Computed values

Calculations on zinc telluride [F4̄3m] with AFQMC yield a cohesive energy of 2.461 eV/atom. As measured, it has a cohesive energy of 2.28 eV per atom (printed per chemical bond, four bonds per atom pair).

With r2SCAN, we obtain for Be₂P₄SiSn [I4̄] (+2% biaxial strain in the (001) plane) (remark: without LO-TO splitting) a highest zone-center phonon frequency of 576 cm-1.

With r²SCAN+SOC, we obtain for Zr3Hf2NbN6 [P3m1] (on the lattice of Zr3Ti2NbN6) a density of states within about 0.4 eV of the Fermi level of 0.309 states/eV per atom.

Calculations on HfV2Ga4 [I4/mmm] with r²SCAN+SOC yield a volume of 15.1 Å³/atom.

Calculations on Fe₂HfMn₂P₄Zr [C222] with r2SCAN yield a formation energy of -0.75 eV/atom.

With HSE06, we obtain for Ag₄CsKRb₂Te₄ [C2/m] a mean distance from K to its 12 nearest neighbours of 3.844 Å and a mean distance from Cs to its 12 nearest neighbours of 3.863 Å.

With HSEsol, we obtain for Sc2N [P63mc] a density of states within about 0.2 eV of the Fermi level of 0.532 states/eV per atom.

With r2SCAN, we obtain for Al₄Ga₃Sb₇ [I4̄m2] a hole mass (harmonic mean over directions) of 0.145 m_e.